HCdOF (Pmn21); HSE12s; computed band gap 4.1 eV
TeSeO4 (#9), Ti_Se center, 1 in 4; HSE06; mean distance from the doped site to its 3 nearest neighbours 1.840 Å
MgTi3C (Pm-3m), neutral C vacancy, 40-atom cell; r2SCAN; mean outward shift of the defect site's first shell of neighbours 0.014 Å; largest shift of a host atom 0.014 Å
La2CoPt3Ge4 (#21), Pd_Pt center (4-fold site), 1 in 9; PBEsol; substitution energy 0.3 eV
SrCu3, (11-20) thin film, about 10 Å thick, with Zn for the outermost Cu; HSE06; computed band gap 0.0 eV
Ga2AlBAs4 (R3m), (11-20) surface, 7.7 Å film; PBEsol; ionization potential 5.1 eV
Ti3Fe2Ru4Si3 (Imm2); SevenNet-l3i5 (machine-learned potential); volume 13 Å³/atom
SrAl2S2Se2 (Cccm); PET-OMAD-S+D3(BJ) (machine-learned potential); elastic Debye temperature 303.8 K
YNiAl5 (#123); PBEsol; density of states within about 0.4 eV of the Fermi level 0.332 states/eV per atom
ordered Cd0.2Zn0.8Te (#82); PBEsol; formation energy -0.4 eV/atom
Ba2CoB2O6 (C2/m), (010) surface, 7.9 Å film; r2SCAN+rVV10 (remark: not the ground state); magnetic moment 0.3 μB/atom
EuZn11 (#141), Au_Zn center (site 1 of 3), 1 in 22; PBEsol; substitution energy -0.6 eV
Co7ReFe8 (#227), far pair; SOGGA; density of states within about 0.4 eV of the Fermi level 1.030 states/eV per atom; spin polarisation near the Fermi level -42.16 %; net spin moment of the cell 67.99 μB; largest spin moment on one atom 2.833 μB
Ni2HfGe2 (#129); r2SCAN; density of states within about 0.4 eV of the Fermi level 0.431 states/eV per atom
Mg3Y3PtCuZn (#143), neutral V_Y center, 27-atom cell; HSE06; density of states within about 0.4 eV of the Fermi level 0.652 states/eV per atom
BaSrPtZn (#160); HSE06 (remark: doubtful: it includes the strain energy of another functional's geometry); formation energy -0.6 eV/atom
MAX-phase V2GaC, (11-20) surface, 7.3 Å film; HSE06 (remark: doubtful: it includes the strain energy of another functional's geometry); surface energy 2.8 J/m2
Li3AlGa2O6 (#8); r2SCAN; static dielectric constant 9
Lu4Te3SO3 (#5); r2SCAN; mean distance from S to its 4 nearest neighbours 2.580 Å; mean distance from O to its 4 nearest neighbours 2.316 Å
HfW3C4 (C2/m); r2SCAN+SOC; density of states within about 0.2 eV of the Fermi level 0.322 states/eV per atom
copper indium ditelluride (#122), Sc_Cu center, 1 in 8; mBEEF (remark: doubtful: it includes the strain energy of another functional's geometry); substitution energy -0.6 eV
Nb13Rh3 (#38), Ag_Rh center (next to 12 Nb and 2 Rh), 1 in 6; r2SCAN; lattice constant a 6.566 Å; lattice constant b 9.228 Å; lattice constant c 9.123 Å; mean distance from the doped site to its 14 nearest neighbours 3.033 Å; change in volume per atom 0.636 %
ordered Ta0.5Nb0.5Te4 (#89); r2SCAN; highest zone-centre vibration of the computed cell 215.1 cm⁻¹
YAuSi (#189), (10-10) surface, 18.0 Å film; HSE06; density of states within about 0.2 eV of the Fermi level 0.168 states/eV per atom
Ti5PdSb2 (#140), (100) surface, 10.4 Å film; PBEsol; computed band gap 0.0 eV
MnRh2Al (#225), (110) surface, 8.4 Å film; r2SCAN; density of states within about 0.2 eV of the Fermi level 0.572 states/eV per atom; spin polarisation near the Fermi level 26.37 %; largest spin moment on one atom 4.211 μB
Hg3Zn3SeTe5 (#6), Au_Hg center (site 3 of 3), 1 in 6; N12 (remark: doubtful: it includes the strain energy of another functional's geometry); substitution energy 0.7 eV
InSb5Te9 (#156), neutral V_Te center (site 3 of 9), 45-atom cell, from the pure elements; r2SCAN (remark: doubtful: it includes the strain energy of another functional's geometry); formation energy 1.5 eV
Sc2Ag3 (#139), (110) surface, 4.9 Å film; HSE06 (remark: doubtful: it includes the strain energy of another functional's geometry); surface energy 1.1 J/m2
ordered In0.2Ga0.8As0.4Sb0.6 (#160), Ge_Sb center (site 3 of 3), 1 in 9; SOGGA11; density of states within about 0.4 eV of the Fermi level 0.145 states/eV per atom
Sc5C (R-3m), B substituting for C, 1 in 4; r2SCAN+D3(BJ)-ATM; substitution energy 1.8 eV
CaCr2Se4 (#10), Ti_Cr center (site 2 of 2), 1 in 8; r2SCAN (remark: doubtful: two programs disagree under PBEsol); net spin moment of the cell 22 μB